Calculated properties

Rb2KGa3F12 (space group R-3m) by r2SCAN meta-GGA => mean Bader basin volume (Rb) 28.2 Å³, mean Bader basin volume (K) 18.1 Å³, mean Bader basin volume (Ga) 6.5 Å³, mean Bader basin volume (F) 15.1 Å³
uranium(IV) oxide phosphate (U2O(PO4)2) (space group #64) by r²SCAN+U => mean Bader basin volume (U) 17.1 Å³, mean Bader basin volume (P) 2.8 Å³, mean Bader basin volume (O) 17.1 Å³